Simulation summary

Compound	Symmetry	System	Functional	Result
Ba2(SO4)2·H2O	P31	start: r²SCAN, carriers: electrons	G0W0@r2SCAN, with spin-orbit coupling where it matters, averaged at 300 K, over all directions	mean electron mass by G0W0 0.55 mₑ
InAlO3	Pnma	start: r²SCAN, carriers: electrons	G0W0@r2SCAN, with spin-orbit coupling where it matters, averaged at 300 K, over all directions	mean electron mass by G0W0 0.30 mₑ
Tl2Pt2O7	Fd-3m	start: r²SCAN, carriers: both	G0W0@r2SCAN, with spin-orbit coupling where it matters, averaged at 300 K, over all directions	mean electron mass by G0W0 0.48 mₑ; mean hole mass by G0W0 1.45 mₑ
Zr2O(AsO4)2	Cmce	start: r²SCAN, carriers: electrons	G0W0@r2SCAN, with spin-orbit coupling where it matters, averaged at 300 K, over all directions	mean electron mass by G0W0 1.69 mₑ